First-principles data

formula	symmetry	system	functional	theoretical band gap [eV]
ScInAg$_2$O$_4$	#164	biaxially strained by +2% in the (0001) plane, cell otherwise fixed	HSEsol	2.1
NbTaLi$_2$O$_6$	#148	-	HSE06@PBE	4.8